When Rh(Sn) in rutile tin(IV) oxide (charge +1, spin 1, about D2h symmetry, nucleus: O with 1 Rh at 1.96 Å and 2 Sn at 2.10 to 2.13 Å, 1.96 Å from the atom with the most spin, mean of 4 alike) is calculated with DD-PBE0 on HSE06 geometries, the ¹⁷O hyperfine coupling (Axx + Ayy + Azz)/3 is -6.11 MHz, the axial component of the ¹⁷O hyperfine tensor, (A∥ − A_iso)/2 is -11.3 MHz and the integrated spin magnetization in the atom's Voronoi volume is 0.122 electrons.

We ran transition-state theory on RPBE with r2SCAN+rVV10's prefactor on an Au monomer on Mg(0001) (remark: the same calculation in r2SCAN+rVV10 missed its lab check on barriers; only a scale, as the barrier is under 3 kT) and found that its k_hop per path along the easiest direction (T = 25 °C) is 2.2e+11 s⁻¹, its k_hop per path along the easiest direction (T = 100 °C) is 3.2e+11 s⁻¹, its k_hop per path along the easiest direction (T = 250 °C) is 4.9e+11 s⁻¹ and its k_hop per path along the easiest direction (T = 400 °C) is 6.3e+11 s⁻¹.

When the transition state of the gas-phase ligand exchange Ru(CH3)Cp(CO)2 + Zn(C2H5)2 → Ru(C2H5)Cp(CO)2 + Zn(C2H5)(CH3) (singlet path) is calculated with ωB97X-D3(BJ), the magnitude of the imaginary vibrational frequency is 91 1/cm, the r_Ru–Zn (extra reactant–reactant bond) is 2.59 Å, the bond order (Mayer) of the additional Ru···Zn bonding interaction between the reactants is 0.29 and the net Hirshfeld charge on the first reactant moiety is 0.10 e.

We ran GGA-PBEsol on the band of the Ga-O stretch of OH2 bonded to Ga (mixed with the torsion of OH bonded to Ga; 4 modes per cell) on (3 OH + H2O)/GaN(0001) with one adsorbate atop every surface Ga (cell area 1.0 nm²) (remark: the slab has an unscreened polarization field; another conformer than in r2SCAN+rVV10) and found that its mean harmonic wavenumber weighted by IR intensity is 493 1/cm.

We ran transition-state theory with Eckart tunneling on r2SCAN-D4//ωB97X-D3(BJ) on the gas-phase ligand exchange NbI5 + Al(C2H5)3 → Nb(C2H5)I4 + Al(C2H5)2I (remark: not checked against measurements; one step's saddle wasn't found in DFT; overstated, as the saddle lies below the reactants) and found that its log10 of the high-pressure-limit rate constant (cm³ molecule⁻¹ s⁻¹) at 100 °C is -14.9, its log10 of the high-pressure-limit rate constant (cm³ molecule⁻¹ s⁻¹) at 200 °C is -15.2, its log10 of the high-pressure-limit rate constant (cm³ molecule⁻¹ s⁻¹) at 300 °C is -15.4 and its log10 of the high-pressure-limit rate constant (cm³ molecule⁻¹ s⁻¹) at 400 °C is -15.5.

We ran r²SCAN on Pbcn-phase Hf0.75Zr0.25O2 with Sc substituting 6.25% of the cations, compensated by O vacancies at 1.56% of O sites (fully relaxed Hf23Zr7Sc2O63 supercell, one special quasi-random structure) (remark: not checked against measurements) and found that its total energy difference with respect to the polar Pca2_1 polymorph is 49.7 meV per formula unit.

We ran RPBE on r2SCAN+rVV10 geometries on a shorted capacitor of tetragonal (P4mm) BaTiO3 (001) between Pt(001) electrodes (17 cation planes thick, ending in BaO, fcc Pt strained to fit the film, abrupt single-domain model, with Sr in place of all the outermost cations at its top interface, polarized toward the top interface) (remark: not checked against measurements) and found that its E⊥ in the film (normal to the film plane, negative if opposing P) is -0.4 MV/cm.

When the Cl(O)-Mg(Ga) associate in beta-gallia (charge +1, spin 1/2, on the O site with 3 Ga at a mean 1.91 Å and the Ga site with 6 O at a mean 2.00 Å, about C1 symmetry, nucleus: Mg with 5 O at 1.95 to 2.17 Å and 1 Cl at 2.40 Å, part of the defect, 2.17 Å from the atom with the most spin) is calculated with r2SCAN on HSE06 geometries, the integrated spin magnetization in the atom's Voronoi volume is -0.004 electrons.

We ran r²SCAN on a primary knock-on boron atom in boron nitride (hexagonal BN structure, bonded to 3 N, 192-atom cell at 0 K, at r2SCAN+rVV10's lattice, kicked about 3° off [0001], 88° from pointing at a bonded neighbour, on a line that passes 0.2 Å from the N atom 3.2 Å ahead, one trajectory after a recoil of 39.1 eV) (remark: not checked against measurements) and found that its trajectory maximum of E_pot − E_pot(perfect crystal) is 29.41 eV.

When the reaction Ru(Me-amd)2(CO)2* → Ru(Me-amd)2(CO)* + CO* on Al-terminated RuAl(100) precovered with 14.9 Al per nm² (1.61 nm² cell, Me-amd: N,N'-dimethylacetamidinate) is calculated with optB88-vdW//rev-vdW-DF2 (remark: the same calculation in rev-vdW-DF2 missed its lab check on clean surfaces' barriers; the surface itself rearranges; the saddle has no imaginary mode on a rigid slab; the layer is metastable; an earlier saddle may be higher), the Ea from the adsorbed reactant is 0.71 eV.

When O(Te) in α-dibismuth tritelluride (occupying the 6c position, with site-to-neighbor distances to 3 Bi and 2 Te averaging 3.36 Å) is calculated with r2SCAN+rVV10, the nearest-neighbour O–Bi distance, charge state 0 is 2.30 Å and the displacement of O from the lattice site in charge state 0 is 1.20 Å.

When an O atom (bonded to 3 In and 1 Zn at 2.00 to 2.34 Å) in amorphous indium gallium zinc oxide with an atomic ratio of In:Ga:Zn = 5:1:6 (melt-quench model no. 7, without defects) is calculated with LAK on r2SCAN geometries (remark: such values missed their lab check; a learned potential made the glass), the ¹⁷O QCC (C_Q) is 2.93 MHz.

We ran binary-encounter-Bethe (BEB) theory on Hartree-Fock orbitals with an ωB97M-V threshold on gaseous SnOI (name: iodooxotin) (remark: this method missed its lab check) and found that its total electron-impact ionization cross section at the peak is 10.3 Å².

We ran optB86b-vdW on a bilayer of GaSe-type GaInS2 (S-In-Ga-S from the bottom) on SnSe2 in AbC AbbA stacking (anion positions in capital letters, lowest plane first, strained to remove the lattice mismatch) (remark: not checked against measurements) and found that its potential step (top vacuum minus bottom vacuum) is 270.9 mV, its in-plane rigid-layer mode frequency is 15.8 1/cm and its layer-breathing mode (LBM) frequency for rigid layers is 27.0 1/cm.

When cyclo[C(CH2CH3)CH2CH2CHCH]* splitting into EtCpH* and H* on (100)-oriented Rh (EtCpH: 1-ethylcyclopentadiene) is calculated with RPBE//rev-vdW-DF2 (remark: not checked against measurements), the reaction energy E_rxn, non-interacting separate adsorbates is -0.27 eV.

When the reaction Ga(C2H5)3(g) → Ga(C2H5)2* + C2H5* (dissociative adsorption; Ga(C2H5)2 goes to the Sb atom and C2H5 to the In atom) at two bonded surface atoms (bare In and bare Sb) on clean InSb (110) facet (1.80 nm² surface cell) is calculated with r2SCAN+rVV10, the d(Ga–Sb) at the TS (bond formed) is 2.70 Å, the d(C–In) at the TS (bond formed) is 2.31 Å, the transition-state interatomic distance of the Ga–C bond broken in the reaction is 2.66 Å and the lower bound on the imaginary frequency of the transition state is 39 1/cm.